Simulation summary

formula & symmetry & system & method & remark & result \\
\hline
Ge8Si7C & Cm, #8 & under uniaxial strain of -1.6% in the [001] direction & DFT-LDA & - & density of states within about 0.4 eV of the Fermi energy 0.083 states/eV per atom; E_strain 2.104 meV/atom; σ_uniaxial (tensile > 0) -2.111 GPa \\
TiNb2TaO8 & Pm & +0.8% biaxial strain in the (010) plane & DFT (PBEsol) & - & density of states within about 0.4 eV of the Fermi energy 0.485 states/eV per atom; E_strain 1.473 meV/atom; average in-plane stress (tensile positive) 2.853 GPa \\
WMoGe2Si2 & Amm2 & - & DFT-LDA & - & density of states within about 0.4 eV of the Fermi energy 0.176 states/eV per atom \\
V4TiHfH8 & I-4, #82 & under 16 GPa pressure & DFT (PBE) & - & density of states within about 0.4 eV of the Fermi energy 0.481 states/eV per atom \\
NbTaTiC3 & P-3m1, #164 & - & DFT (PBE) & - & density of states within about 0.4 eV of the Fermi energy 0.315 states/eV per atom \\
Al9CuAgIr & P4mm, #99 & (001) in-plane biaxial strain of +0.75% & DFT (PBE) & - & density of states within about 0.4 eV of the Fermi energy 0.346 states/eV per atom; average in-plane stress (tensile positive) 1.216 GPa \\
L10 NiPt & P4/mmm, #123 & - & DFT (PBEsol) & - & density of states within about 0.4 eV of the Fermi energy 1.722 states/eV per atom \\
Zn3Cu3OS5 & P3m1, #156 & under 1 GPa pressure & r²SCAN+D3(BJ) & - & density of states within about 0.4 eV of the Fermi energy 0.212 states/eV per atom \\
VW3S7Se & P3m1, #156 & - & PBE+D3(BJ) & - & density of states within about 0.4 eV of the Fermi energy 0.180 states/eV per atom; spin polarization near E_F -21.95 %; highest spin magnetic moment among all atomic sites 0.667 Bohr magnetons \\
Mo3WO8 & R-3, #148 & - & DFT (PBEsol) & - & density of states within about 0.4 eV of the Fermi energy 0.492 states/eV per atom; spin polarization near E_F 21.84 %; highest spin magnetic moment among all atomic sites 1.821 Bohr magnetons \\
Sn3Si5 & Cm, #8 & under uniaxial strain of -2.4% in the [100] direction & DFT (PBE) & doubtful & density of states within about 0.4 eV of the Fermi energy 0.104 states/eV per atom \\
NiCo3Si8 & C2/m, #12 & (100) in-plane biaxial strain of +3% & DFT (PBE) & - & density of states within about 0.4 eV of the Fermi energy 0.315 states/eV per atom; E_strain 23.32 meV/atom; average in-plane stress (tensile positive) 9.081 GPa \\
Ir2AgCuAl12 & P3m1 & at 20 GPa & r2SCAN meta-GGA & - & density of states within about 0.4 eV of the Fermi energy 0.276 states/eV per atom \\
Ge11Sn & Cm, #8 & - & DFT (PBEsol) & doubtful & density of states within about 0.4 eV of the Fermi energy 0.080 states/eV per atom \\
IrTiSr2O6 & P4/mcc, #124 & - & PBE+U & doubtful: the average over energy may be far from the value at the Fermi level itself, and can even change the other way & density of states within about 0.4 eV of the Fermi energy 0.313 states/eV per atom \\
hcp Ni & P63/mmc & no spin & r2SCAN meta-GGA & doubtful & density of states within about 0.4 eV of the Fermi energy 2.248 states/eV per atom \\
Hf4Co7Ge6 & Im-3m & +2.4% biaxial strain in the (110) plane & DFT (PBE) & doubtful: the average over energy may be far from the value at the Fermi level itself, and can even change the other way & density of states within about 0.4 eV of the Fermi energy 0.479 states/eV per atom \\
Ni4SiGe3 & Pmn2_1, #31 & under uniaxial strain of -3% in the [001] direction & SCAN & - & density of states within about 0.4 eV of the Fermi energy 0.270 states/eV per atom \\
Ag8K2Te3Se3 & Pmm2, #25 & - & DFT (PBEsol) & - & density of states within about 0.4 eV of the Fermi energy 0.339 states/eV per atom \\
GaAlIn6P8 & Amm2, #38 & - & DFT (PBE) & doubtful & density of states within about 0.4 eV of the Fermi energy 0.429 states/eV per atom \\
spinel Ni2CoS4 & Fd-3m, #227 & (001) in-plane biaxial strain of +1.2% & r2SCAN meta-GGA & - & density of states within about 0.4 eV of the Fermi energy 0.501 states/eV per atom; E_strain 3.222 meV/atom; average in-plane stress (tensile positive) 2.876 GPa \\
TaSiC2 & P3m1, #156 & (10-10) in-plane biaxial strain of +1% & r2SCAN meta-GGA & - & density of states within about 0.4 eV of the Fermi energy 0.296 states/eV per atom \\
Co2MoHfSi2 & Pmn2_1, #31 & - & DFT (PBE) & - & density of states within about 0.4 eV of the Fermi energy 0.629 states/eV per atom \\
AlGaBP3 & P6_3mc, #186 & - & r²SCAN+D3(BJ) & - & density of states within about 0.4 eV of the Fermi energy 0.314 states/eV per atom \\
Ni7Ge2Si2 & P3m1 & at 4 GPa & DFT (PBEsol) & - & density of states within about 0.4 eV of the Fermi energy 0.499 states/eV per atom \\
W3NbS8 & Pmm2, #25 & - & DFT-LDA & - & density of states within about 0.4 eV of the Fermi energy 0.225 states/eV per atom \\
Mo2KO4 & Fd-3m, #227 & - & SCAN & not the ground state; doubtful & density of states within about 0.4 eV of the Fermi energy 0.416 states/eV per atom; spin polarization near E_F 96.76 % \\
Sn3C2Ge & P3m1 & - & DFT (PBEsol) & - & density of states within about 0.4 eV of the Fermi energy 0.195 states/eV per atom \\
LiAg5F6 & P-3m1, #164 & cell parameters taken from Na5LiF6 & DFT (PBEsol) & doubtful & density of states within about 0.4 eV of the Fermi energy 0.137 states/eV per atom \\
YZn2 & P63/mmc & - & LAK & - & density of states within about 0.4 eV of the Fermi energy 0.593 states/eV per atom \\
SnMo3Te8 & Pm & - & rVV10 & - & density of states within about 0.4 eV of the Fermi energy 0.530 states/eV per atom \\
Cd3SnTe4 & P4/mmm & - & DFT (PBE) & doubtful & density of states within about 0.4 eV of the Fermi energy 0.268 states/eV per atom \\